First-principles data

Crystal  Functional  Remark  Band offset CBM(film) − CBM(substrate) [eV]
hexagonal MoTe$_2$(0001) grown on cubic PbS(100)  r²SCAN+rVV10 with HSE06 band edges  this method missed its lab check  0.30
I-43d Bi4Ge3O12(100) on I4/mmm SrO2(001)  r²SCAN+rVV10 with HSE06 band edges  this method missed its lab check  -1.59
anti-Ruddlesden-Popper Ca$_4$P$_2$O(001) grown on sillenite Bi$_{12}$SiO$_{20}$(100)  r²SCAN+rVV10 with HSE06 band edges  this method missed its lab check  0.60
P4mm PbTiO3(100) on P21/m Bi2In4S9(100)  r²SCAN+rVV10 with HSE06 band edges  this method missed its lab check  0.64